First-principles data

Within r2SCAN meta-GGA, heavily Te-doped GaAlAs2 (P-4m2) with 1.56% substitution on the As sublattice (3.4×10²⁰ cm⁻³) (ordered alloy, periodic array of neutral dopants, at the undoped r2SCAN lattice, no spin-orbit coupling) (remark: not checked against measurements; the sampled k-points may miss some valleys) is found to have a Fermi level position above the CBM (pristine host, same electron density, compensating jellium) of 0.355 eV.
BP (F-43m) with C on 6.25% of the B sites (2.7×10²¹ cm⁻³) (periodic array of neutral dopants, at the undoped r2SCAN lattice, no spin-orbit coupling) was studied in r2SCAN meta-GGA (remark: not checked against measurements), where its Fermi level position above the CBM (pristine host, same electron density, compensating jellium) equals 0.469 eV.